platinum vanadium oxide (PtVO4) (Cmmm, #65), temperature: 300
functional: Boltzmann equation in the hybrid HSE06
mean width of the phonons, as a share of their frequency, at 300 K by the Boltzmann equation in HSE06: 1.04 %
share of the lattice thermal conductivity that is tunnelling between modes at 300 K by the Boltzmann equation in HSE06: 0.62 %